DFT results

Compound	Space group	Case	Theory	Remark	Result
non-crystalline In–Ga–Zn oxide with [In]:[Ga]:[Zn] = 4:1:1	-	O atom (bonded to 3 In and 1 Ga; 3.32 Å from the defect) at an O vacancy (charge 0; the missing O was bonded to 3 In; nearest metals In at 1.5 Å, In at 2.3 Å, In at 2.8 Å, In at 3.8 Å and In at 3.9 Å)	r2SCAN meta-GGA	such values missed their lab check; a learned potential made the glass; includes a lasting rearrangement of the glass	quadrupole coupling C_Q of ¹⁷O -3.13 MHz; field-gradient asymmetry η 0.25
clean (2×2) adatom-reconstructed Si(111) surface, with rest atoms, after uptake of 19.5 F atoms/nm²	-	reaction 1/2 F2(g) → F(surface), surface area of 1.53 nm² per cell	RPBE//r2SCAN+rVV10	r2SCAN+rVV10 missed its lab check on metals; a rebuilt layer, which a real surface needn't reach	mean reaction energy (from zero up to this coverage) -3.90 eV; mean reaction energy (from 15.6 per nm² up to this coverage) -3.53 eV
reaction Al(CH3)2Cl* → Al(CH3)Cl* + CH3* on Al-terminated γ-TiAl(110) precovered with 6.6 I per nm²	-	in-plane cell area 1.37 nm²	RPBE//rev-vdW-DF2	the saddle has no imaginary mode on a rigid slab; the surface itself rearranges; the layer rearranges into a higher form than its reference, and a lower one may exist; may include a further rebuilding of the surface	energy of the transition state relative to the gas-phase reactant 3.11 eV
non-crystalline In–Ga–Zn oxide with [In]:[Ga]:[Zn] = 2:1:1	-	O atom (bonded to 3 In and 1 Zn; 3.12 Å from the defect) at interstitial H (charge +1; as a hydroxyl; nearest metals Zn at 2.5 Å, In at 2.6 Å, Zn at 2.7 Å, Ga at 2.9 Å and Zn at 2.9 Å)	r2SCAN meta-GGA	such values missed their lab check; a learned potential made the glass; includes a lasting rearrangement of the glass	quadrupole coupling C_Q of ¹⁷O 2.68 MHz; field-gradient asymmetry η 0.45
polar orthorhombic (Pca21) HfO2 with La on 6.25% of the cation sites and Nb on 6.25% of the cation sites	-	(001) film at -2% biaxial strain, one quasi-random Hf28La2Nb2O64 cell, uniform polarization reversal with oxygen crossing the cation planes, through Pbcm	DFT (PBEsol)	the same calculation in r2SCAN+rVV10 missed its lab check; real films switch at far lower fields	intrinsic coercive field from the path's steepest slope (forward) 17.8 MV/cm; intrinsic coercive field from the path's steepest slope (backward) 16.0 MV/cm
Ir(C2H4)2(acetylacetonate) adsorbed on the Ir(211) surface pre-covered by 7.7 CO species per nm²	-	1.82 nm² cell, acac: acetylacetonate	RPBE//rev-vdW-DF2	the same calculation in rev-vdW-DF2 missed its lab check on clean surfaces; it may split as it lands	change in adsorption energy from the clean surface (positive if weaker) 3.41 eV
TiN(001)/a-Ta2O5/TiN(001) MIM structure with 5.2 added oxygen atoms per nm²	-	O atom (bonded to 2 Ta at 1.90 to 2.05 Å with an angle of 130°; 1.8 Å from the defect's centre; 3.2 Å into the amorphous Ta2O5 from the electrode's outer plane) at an O vacancy (1.9 Å into the amorphous Ta2O5 from the electrode's outer plane) in a stack	r2SCAN ΔSCF	atoms' shifts narrowly missed their lab check; one small model of the interface; a lower structure may be missing	core-level O 1s binding-energy shift (relative to the same atom without the defect) 0.54 eV
initially bare Ru(0001), after adding 15.9 O per nm²	-	one impact of a neutral 25 eV Ar atom, incident along the normal, on a line that passes 0.79 Å from O 1.2 Å above the top and 0.77 Å from Ru at the top, slab at 0 K, depths below the host's highest atom, negative above it	r2SCAN molecular dynamics	one trajectory, not a mean	gain in potential energy (at 1.2 fs) -0.02 eV; gain in potential energy (at 7.1 fs) 0.09 eV; gain in potential energy (at 13 fs) 1.37 eV; gain in potential energy (at 20.3 fs) 8.06 eV; gain in potential energy (at 31.1 fs) 16.95 eV; gain in potential energy (at 34.9 fs) 17.47 eV
one Cl atom on free-standing monolayer 1H-WSe2 with two Se vacancies, one in each face and as close as they can be	-	-	rev-vdW-DF2 on r2SCAN+rVV10 geometries	barely checked against measurements	binding energy (at its deepest site, against the free atom, positive if bound) 3.22 eV; energy relative to ½ Cl2 (at its deepest site) -1.80 eV; energy relative to an adatom on the pristine sheet (at its deepest site) -2.06 eV
missing arsenic atom near the interface of Al0.25Ga0.75As coherently grown on GaAs(001)	-	in GaAs, 0.7 Å from interface 1, bonded to 4 Ga atoms	HSE06 hybrid DFT	one site in one model; a metastable level; this method missed its lab check; includes rebonding	vertical level above valence band of GaAs (charge 0 to -1) 1.11 eV; relaxation energy after the vertical transition (charge 0 to -1) 0.52 eV; vertical level above valence band of GaAs (charge -1 to 0) 0.11 eV; relaxation energy after the vertical transition (charge -1 to 0) 0.49 eV; mass-weighted displacement ΔQ between the charge states (0/-1) 11.7 amu^½ Å
TaSi2	#180	H at a vacancy trap on the Ta sublattice	RPBE on rescaled r2SCAN geometries	not checked against measurements	log10 of the vacancies per host atom needed to trap half of the H (100 °C) -8.3; log10 of the vacancies per host atom needed to trap half of the H (400 °C) -5.0; log10 of the vacancies per host atom needed to trap half of the H (800 °C) -3.4
F on As's site in free-standing monolayer arsenene (buckled honeycomb)	-	-	rev-vdW-DF2	-	most stable charge with Fermi level in mid gap 0.00 e